First-principles data

## TiN, (001)-oriented surface, 10.5 Å film
DFT (LDA) results
electron work function: 3.23 eV
experimental value: TiN (Fm-3m): work function 4.6 eV

## InGaZnO4 in R3m, neutral Ga_In defect, 28-atom cell, from the pure elements
WC results
remark: doubtful: it includes the strain energy of another functional's geometry
formation energy E_f: -0.35 eV